Calculated properties

[r2SCAN+rVV10] Si(111), with one F on each top Si atom, etch step (*Si)2SiF2 → the surface without it + SiF2(g) (SiF2 leaving; once the site has reacted with 1 F2), 1.15 nm² cell (remark: an adsorbed atom starts beneath the surface; other bonds change too): zero-point correction to the reaction energy to the separated products = -0.12 eV